Mg$_6$HgPb$_2$ in P$\bar{6}$2m was studied in r²SCAN, where its interband ε2 (3 eV) equals 17 and its interband ε2 (5 eV) equals 2.5.
Within r2SCAN+U, Sr2MnCrO6 in Fm-3m is found to have an interband ε2 (3 eV) of 6.3 and an interband ε2 (5 eV) of 4.9.
Within r²SCAN, BaLaMg$_2$ in Pmm2 is found to have an interband ε2 (0.5 eV) of 68, an interband ε2 (0.75 eV) of 45, an interband ε2 (1 eV) of 29, an interband ε2 (1.25 eV) of 25, an interband ε2 (1.5 eV) of 19 and an interband ε2 (2 eV) of 14.
Within r²SCAN, Pd$_3$Be in Cmcm is found to have an interband ε2 (3 eV) of 11 and an interband ε2 (5 eV) of 4.9.